According to r²SCAN, BaFeCo8Si4 in I4/mcm has a ΔH_f of -0.21 eV atom⁻¹.
At the r2SCAN+rVV10 level, Mn2PtTe in I4/mmm shows a magnetization M of 0.00 μB/atom.
At the r2SCAN+rVV10 level, AgSi3As5 in P2_1/c shows a volume per atom of 22.6 Å³ per atom.
At the r2SCAN+rVV10 level, In2SnO5 in P2_1/m shows a crystal density of 7.15 g/cm3, a decomposition energy (negative if stable) of 143 meV/atom and a crystal binding energy relative to isolated atoms of 4.66 eV atom⁻¹.
At the r²SCAN level, FeTa3O6F6 in P-1 shows a magnetization M of 0.00 μB/atom.
At the r²SCAN level, the (110) surface of BaSrRuNbO6 in F-43m shows an electron work function of 4.20 eV.
At the UppASD on a fit to orders in HSE06 level, K2Fe2TiO6 in C222_1 (couplings: orders-hse06, transition: Néel, kelvin: 300) shows a highest magnon frequency at 300 K of 27.1 THz, a linewidth of the highest-frequency magnons at 300 K of 2.0 THz and a Néel temperature used in the spin-dynamics simulation of 590 K.
At the G0W0@r2SCAN level, ordered Cs1.5Rb0.5PbSn in Cc (start: r²SCAN) shows a lowest direct r2SCAN+G0W0 bandgap of 1.73 eV and a r2SCAN-based G0W0 direct–fundamental gap difference of 0.18 eV.
At the the learned potential PET-MAD, at its own relaxed structure and not DFT's level, Sc2SnS4 in Cmc2_1 shows a mean atomic volume of the MLFF-optimized structure of 22.98 Å³ per atom, a MLFF-predicted E_form after MLFF relaxation of -1.684 eV atom⁻¹ and a MLIP energy above competing phases (MLIP-relaxed structures) of 28 meV/atom.
According to r²SCAN, the Li5BO4 (201) surface in Pmmn has a surface energy per unit area of 0.76 J/m^2.
At the r2SCAN+rVV10 level, In2SbTe2 in Pm shows a crystal density of 5.46 g/cm3, a decomposition energy (negative if stable) of 26 meV/atom and a crystal binding energy relative to isolated atoms of 2.94 eV atom⁻¹.
At the r²SCAN level, Er2Ga3N5 in Pmn21 (no spin) shows a volume per atom of 12.5 Å³ per atom.
At the r²SCAN level, Ag3RhHfO5 in Cmc2_1 shows a crystal density of 8.20 g/cm3, a decomposition energy (negative if stable) of 68 meV/atom and a crystal binding energy relative to isolated atoms of 4.87 eV atom⁻¹.
At the r2SCAN+rVV10 level, Bi2PdHfSe6 in P-1 shows a crystal density of 7.30 g/cm3, a decomposition energy (negative if stable) of 56 meV/atom, a crystal binding energy relative to isolated atoms of 3.95 eV atom⁻¹ and an electronic DOS g(E_F) of 0.12 per eV per atom.
According to r2SCAN+U, ScCrF5 in Pnma has a ΔH_f of -3.57 eV atom⁻¹.
At the r²SCAN level, YNbCo in P4/mmm shows a crystal density of 6.94 g/cm3, a decomposition energy (negative if stable) of 199 meV/atom, a crystal binding energy relative to isolated atoms of 4.98 eV atom⁻¹ and an electronic DOS g(E_F) of 0.96 per eV per atom.